transition-state theory on r2SCAN+rVV10 gives the reaction N-Zr(NEtMe)3* + NH3 → N-Zr(NH2)(NEtMe)2* + HNEtMe (co-reactant's ligand exchange; following N-H* + Zr(NEtMe)4 → N-Zr(NEtMe)3* + HNEtMe; the grafted Zr is bonded to one NH and one NH2 of the surface) on beta-Si₃N₄ (0001) surface, 6.0 NH₂/nm² + 6.0 NH/nm² (A = 1.50 nm² per surface cell) (remark: this method missed its lab check on barriers) a log10(k/s⁻¹) from the adsorbed state at 300 °C of 5.9 and a log10(k/s⁻¹) from the adsorbed state at 400 °C of 7.0.